formula	symmetry	functional	result
Sc$_{3}$AlO$_{6}$	P$\bar{3}$m1	PBEsol	elastic constant C$_{13}$ 90.98 GPa; elastic constant C$_{33}$ 266.8 GPa; elastic constant C$_{44}$ 75.65 GPa; Poisson's ratio from the Hill-averaged bulk and shear moduli 0.377; polycrystalline longitudinal elastic wave velocity v$_{l}$ 8.049 km/s; polycrystalline transverse sound velocity 3.581 km/s
CsNa$_{4}$CuO$_{2}$Se	P4/mmm	PBEsol	elastic constant C$_{13}$ 12.86 GPa; elastic constant C$_{33}$ 88.97 GPa; elastic constant C$_{44}$ 5.42 GPa; Poisson's ratio from the Hill-averaged bulk and shear moduli 0.323
Ta3Mg	P4/mmm	GAM	elastic constant C$_{13}$ 101.1 GPa; elastic constant C$_{33}$ 178.3 GPa; elastic constant C$_{44}$ 108.0 GPa; Poisson's ratio from the Hill-averaged bulk and shear moduli 0.258; polycrystalline longitudinal elastic wave velocity v$_{l}$ 4.436 km/s; polycrystalline transverse sound velocity 2.533 km/s
CsCd$_{4}$P$_{2}$As	P4/mmm	PBEsol	elastic constant C$_{13}$ 15.83 GPa; elastic constant C$_{33}$ 41.84 GPa; elastic constant C$_{44}$ 11.06 GPa; Poisson's ratio from the Hill-averaged bulk and shear moduli 0.274; polycrystalline longitudinal elastic wave velocity v$_{l}$ 3.064 km/s; polycrystalline transverse sound velocity 1.710 km/s
CaNa$_{2}$S$_{2}$	P$\bar{3}$m1	rev-vdW-DF2	elastic constant C$_{13}$ 25.37 GPa; elastic constant C$_{33}$ 61.46 GPa; elastic constant C$_{44}$ 28.24 GPa; Poisson's ratio from the Hill-averaged bulk and shear moduli 0.253; polycrystalline longitudinal elastic wave velocity v$_{l}$ 5.737 km/s; polycrystalline transverse sound velocity 3.300 km/s
CsVCl$_{6}$	R$\bar{3}$	LDA	elastic constant C$_{13}$ 10.75 GPa; elastic constant C$_{33}$ 46.73 GPa; elastic constant C$_{44}$ 6.68 GPa; Poisson's ratio from the Hill-averaged bulk and shear moduli 0.323; polycrystalline longitudinal elastic wave velocity v$_{l}$ 3.217 km/s; polycrystalline transverse sound velocity 1.644 km/s
SrAg2Se2	P-3m1	PBEsol	elastic constant C$_{13}$ 39.33 GPa; elastic constant C$_{33}$ 85.90 GPa; elastic constant C$_{44}$ 10.42 GPa; Poisson's ratio from the Hill-averaged bulk and shear moduli 0.362; polycrystalline longitudinal elastic wave velocity v$_{l}$ 3.515 km/s; polycrystalline transverse sound velocity 1.634 km/s
LiZnAs	P4/nmm	N12	elastic constant C$_{13}$ 23.46 GPa; elastic constant C$_{33}$ 80.62 GPa; elastic constant C$_{44}$ 22.15 GPa; Poisson's ratio from the Hill-averaged bulk and shear moduli 0.261; polycrystalline longitudinal elastic wave velocity v$_{l}$ 4.153 km/s; polycrystalline transverse sound velocity 2.361 km/s
Cs$_{2}$Sn$_{2}$O$_{3}$	R$\bar{3}$m	PBEsol	elastic constant C$_{13}$ 3.64 GPa; elastic constant C$_{33}$ 32.98 GPa; elastic constant C$_{44}$ 10.04 GPa; Poisson's ratio from the Hill-averaged bulk and shear moduli 0.204; polycrystalline longitudinal elastic wave velocity v$_{l}$ 3.094 km/s; polycrystalline transverse sound velocity 1.886 km/s
In$_{3}$Al$_{2}$PAs$_{4}$	R3m	PBEsol	elastic constant C$_{13}$ 35.60 GPa; elastic constant C$_{33}$ 122.3 GPa; elastic constant C$_{44}$ 28.02 GPa; Poisson's ratio from the Hill-averaged bulk and shear moduli 0.285; empirical-model Hv 4.842 GPa; polycrystalline longitudinal elastic wave velocity v$_{l}$ 4.728 km/s
Sr$_{2}$ZnO$_{2}$ClBr	I4mm	PBEsol	elastic constant C$_{13}$ 25.39 GPa; elastic constant C$_{33}$ 43.90 GPa; elastic constant C$_{44}$ 25.52 GPa; Poisson's ratio from the Hill-averaged bulk and shear moduli 0.248; polycrystalline longitudinal elastic wave velocity v$_{l}$ 4.306 km/s; polycrystalline transverse sound velocity 2.493 km/s
RuRh2Pt	I-4m2	PBEsol	elastic constant C$_{13}$ 221.1 GPa; elastic constant C$_{33}$ 481.1 GPa; elastic constant C$_{44}$ 219.6 GPa; Poisson's ratio from the Hill-averaged bulk and shear moduli 0.257; polycrystalline longitudinal elastic wave velocity v$_{l}$ 6.023 km/s; polycrystalline transverse sound velocity 3.446 km/s
NiNbTe	P3m1	rVV10	elastic constant C$_{13}$ 86.46 GPa; elastic constant C$_{33}$ 83.94 GPa; elastic constant C$_{44}$ 28.94 GPa; Poisson's ratio from the Hill-averaged bulk and shear moduli 0.381; polycrystalline longitudinal elastic wave velocity v$_{l}$ 3.989 km/s; polycrystalline transverse sound velocity 1.751 km/s
BaSr$_{2}$Sb$_{2}$	P$\bar{3}$m1	PBEsol	elastic constant C$_{13}$ 23.62 GPa; elastic constant C$_{33}$ 27.75 GPa; elastic constant C$_{44}$ 20.86 GPa; Poisson's ratio from the Hill-averaged bulk and shear moduli 0.282; polycrystalline longitudinal elastic wave velocity v$_{l}$ 3.223 km/s; polycrystalline transverse sound velocity 1.774 km/s
TiSiC$_{2}$	P$\bar{4}$m2	PBEsol	elastic constant C$_{13}$ 138.2 GPa; elastic constant C$_{33}$ 300.5 GPa; elastic constant C$_{44}$ 47.23 GPa; Poisson's ratio from the Hill-averaged bulk and shear moduli 0.363; polycrystalline longitudinal elastic wave velocity v$_{l}$ 8.628 km/s; polycrystalline transverse sound velocity 4.006 km/s
Li2ThBr6	P-31m	HSE06+D3(BJ)	elastic constant C$_{13}$ 8.18 GPa; elastic constant C$_{33}$ 27.20 GPa; elastic constant C$_{44}$ 6.44 GPa; Poisson's ratio from the Hill-averaged bulk and shear moduli 0.270